First-principles data

TiSnF8 [P21], (10-2) surface by r²SCAN+U+rVV10 → surface energy 0.16 J/m²
MgGeTeO6 [P-31c, no. 163] by r2SCAN meta-GGA → electronic permittivity by r2SCAN 3.47
Ga2Al2GeSb2Te [C2, no. 5] by r²SCAN+rVV10 → shear modulus 33 GPa, Young's modulus 82 GPa
ordered In0.5Ga0.5N [C2, no. 5] by r2SCAN meta-GGA → volume 13.3 Å³ per atom
ScRh4Si2 [P42/mnm, no. 136] by GGA-PBEsol → bulk modulus 213 GPa
Ti2MoFe [Fm-3m, no. 225] by r2SCAN meta-GGA → bulk modulus 138 GPa
CaF2-type nickel disilicide, (111) surface, sites: 2 by RPA, on RPBE's structures → adsorption energy of H in the RPA -0.20 eV, adsorption energy of CO in the RPA 0.32 eV, adsorption energy of H less that of CO in the RPA -0.51 eV
ZnSc4Ga2SnS12 [P21, no. 4] by HSE06 hybrid DFT → calculated band gap with spin-orbit coupling 2.75 eV
Tl3HgCdTa3O14 [C2/c, no. 15] by GGA-PBEsol → bulk modulus 150 GPa
Si2O(BO3)2 [Cm, no. 8] by r²SCAN+rVV10 → volume 16.3 Å³ per atom
Ga6Te5Se [Cmc21, no. 36] by r²SCAN+rVV10 → bulk modulus 26 GPa
Y2CI2 [P-3m1] by rev-vdW-DF2 → net moment 0.00 μB per atom